DFT results

dissociation of adsorbed CH3O into adsorbed CH3 and O on Ru(10-15) / r2SCAN+rVV10//rev-vdW-DF2 (remark: not checked against measurements) / energy change of the surface reaction, each species adsorbed on its own: -1.04 eV